DFT results

Ba$_{3}$In$_{8}$Al$_{6}$Si$_{6}$O$_{35}$F$_{2}$ [C2] | r2SCAN meta-GGA | formation energy: -2.80 eV/atom
CsCl-type AgCd | r2SCAN+rVV10 | formation energy: -0.07 eV/atom; vs observed: formation enthalpy -10.9 kJ/mol, or -0.0565 eV/atom (298 K)
RuTa2O6 [P42/mnm] | r2SCAN+U | formation energy: -2.62 eV/atom
zirconium(II) oxide [Pm$\bar{3}$m] | r2SCAN meta-GGA | formation energy: -2.67 eV/atom
half-Heusler LiInSn | r2SCAN meta-GGA | formation energy: -0.27 eV/atom
Ta$_{41}$Sb$_{8}$Se$_{8}$ [C2] | r2SCAN meta-GGA | formation energy: -0.24 eV/atom
K$_{8}$Ba$_{3}$HgIr$_{4}$O$_{16}$ [C2] | r2SCANh | formation energy: -1.53 eV/atom
BaSrCrTaO$_{6}$ [F$\bar{4}$3m] | r2SCAN+rVV10 | formation energy: -3.21 eV/atom
Ti$_{7}$Nb$_{2}$N$_{9}$ [R$\bar{3}$m] | r2SCAN meta-GGA | formation energy: -1.80 eV/atom
AlV$_{4}$SiO$_{8}$ [F$\bar{4}$3m] | r2SCAN meta-GGA | formation energy: -2.73 eV/atom
Sr$_{7}$AuTa$_{32}$O$_{88}$ [C2] | r2SCAN meta-GGA | formation energy: -3.15 eV/atom
M-samarium orthotantalate | r2SCAN meta-GGA | formation energy: -3.53 eV/atom
Bi$_{3}$SbTe$_{6}$ [R$\bar{3}$m] | r2SCAN+rVV10 | formation energy: -0.24 eV/atom
Fe2P [P-62m] | r2SCAN meta-GGA | formation energy: -0.31 eV/atom; vs observed: formation enthalpy -39 kcal/mol (298 K)
Zn$_{2}$VF$_{6}$ [P4$_{2}$/mnm] | r2SCAN+U | formation energy: -2.73 eV/atom
Pa$_{5}$N$_{7}$Te$_{3}$ [P4/nmm] | r2SCAN meta-GGA | formation energy: -1.75 eV/atom
Li$_{3}$In$_{3}$Ga$_{2}$Nb$_{4}$O$_{8}$ [P$\bar{3}$] | r2SCAN meta-GGA | formation energy: -1.96 eV/atom
SnTa3S6 [P6322] | r2SCAN+rVV10 | formation energy: -1.15 eV/atom
ScIn$_{2}$GaN$_{4}$ [Pmn2$_{1}$] | r2SCAN meta-GGA | formation energy: -0.66 eV/atom
NaSrSb [P-62m] | r2SCAN+rVV10 | formation energy: -1.03 eV/atom
RuOsAl$_{2}$Si [I4mm] | r2SCAN meta-GGA | formation energy: -0.68 eV/atom
Ba2YO3 [I4mm] | r2SCAN+rVV10 | formation energy: -3.01 eV/atom
SrW$_{2}$O$_{7}$ [P$\bar{1}$] | r2SCAN meta-GGA | formation energy: -2.59 eV/atom
Sr$_{3}$SbBO$_{3}$ [P6$_{3}$/mmc] | r2SCAN meta-GGA | formation energy: -2.59 eV/atom
Ca3MnN3 [Cmcm] | r2SCAN meta-GGA | formation energy: -1.04 eV/atom
K$_{8}$HfMo$_{6}$O$_{24}$ [P2$_{1}$/c] | r2SCAN meta-GGA | formation energy: -2.39 eV/atom
ZnCr4TeS7 [R3m] | r2SCAN meta-GGA | formation energy: -0.86 eV/atom
AgTaMoS$_{4}$ [Cmcm] | r2SCAN+rVV10 | formation energy: -0.94 eV/atom
Cs$_{2}$K$_{2}$MgIn$_{2}$As$_{4}$ [C2/m] | r2SCAN+rVV10 | formation energy: -0.68 eV/atom
LuSc$_{2}$N [P6$_{3}$/mmc] | r2SCAN meta-GGA | formation energy: -1.02 eV/atom
Cs$_{2}$CuGaBi$_{2}$ [P4$_{2}$/m] | r2SCAN meta-GGA | formation energy: -0.27 eV/atom
Be$_{4}$ON$_{2}$ [R3m] | r2SCAN+rVV10 | formation energy: -1.72 eV/atom